First-principles data

orthorhombic BaGe2Sm (space group Cmcm) was studied in PET-OMat-S (machine-learned potential), where its polycrystalline shear modulus in the Voigt-Reuss-Hill approximation equals 27.01 GPa, its VRH Young's modulus equals 66.75 GPa, its Poisson's ratio from the Hill-averaged bulk and shear moduli equals 0.235, its polycrystalline longitudinal elastic wave velocity vl equals 3.553 km s⁻¹, its transverse sound velocity vt of the polycrystalline aggregate equals 2.090 km s⁻¹ and its Debye temperature from elastic constants equals 224.3 K. hexagonal NaO2Ta (space group P6_3/mmc) was studied in SevenNet-0+D3(BJ) (machine-learned potential), where its polycrystalline shear modulus in the Voigt-Reuss-Hill approximation equals 80.21 GPa, its VRH Young's modulus equals 208.5 GPa, its elastic stiffness constant C11 equals 294.5 GPa, its elastic stiffness constant C12 equals 177.1 GPa, its elastic stiffness constant C13 equals 93.89 GPa and its elastic stiffness constant C33 equals 263.9 GPa. cubic AsLa2N (space group Fd-3m) was studied in MACE-MPA-0+D3(BJ) (machine-learned potential), where its polycrystalline shear modulus in the Voigt-Reuss-Hill approximation equals 37.86 GPa, its VRH Young's modulus equals 97.72 GPa, its max. Γ phonon freq. (computed cell) equals 262.2 cm-1, its energy relative to the P4/mmm ordering equals -247.6 meV per atom, its Poisson's ratio from the Hill-averaged bulk and shear moduli equals 0.290 and its polycrystalline longitudinal elastic wave velocity vl equals 4.386 km s⁻¹. Within MACE-MPA-0 (machine-learned potential), rhombohedral Mo6Nb (space group R-3m) is found to have a polycrystalline shear modulus in the Voigt-Reuss-Hill approximation of 108.4 GPa, a VRH Young's modulus of 291.1 GPa, an elastic stiffness constant C11 of 443.3 GPa, an elastic stiffness constant C12 of 227.1 GPa, an elastic stiffness constant C13 of 253.5 GPa and an elastic stiffness constant C33 of 419.5 GPa.